DFT results

crystal & symmetry & functional & logarithmic derivative of the magnetic moment with respect to volume & bulk modulus −V(∂P/∂V) [GPa] \\
\hline
CoIrCuSi & F-43m & r²SCAN & 1.99 & 228 \\
Ti₈Al₃ & C2/m & r²SCAN & 3.89 & 110 \\